First-principles data

According to HSE, the (010) surface of MnFe3Co2 (space group Cmmm) (11.9 Å film) has a magnetic moment of 2.6 μ_B/atom.
At the HSE level, monoclinic CoGeO₃(001) surface (9.9-Å-thick slab) shows a magnetic moment of 0.6 μ_B/atom.
At the HSE level, In1 Ir2 U2 (space group P4/mbm, no. 127) shows a magnetic moment of 0.8 μ_B/atom.
According to r²SCAN, the (110) surface of IrNi3 (space group P4/mmm) (9.2 Å film) has a magnetic moment of 0.8 μ_B/atom.